DFT results

Q: What does LAK on r2SCAN geometries give for an O atom (bonded to 1 In, 2 Ga and 1 Zn; 2.72 Å from the defect) at interstitial H (charge +1; as a hydroxyl; nearest metals Zn at 2.5 Å, In at 2.6 Å, Ga at 2.9 Å, Zn at 2.9 Å and Zn at 3.1 Å) in InGaZnO₄ quenched into the amorphous state at 3 K ps⁻¹ (remark: such values missed their lab check; a learned potential made the glass; includes a lasting rearrangement of the glass)?
A: The ¹⁷O quadrupole coupling C_Q (eQV_zz/h) is -4.21 MHz.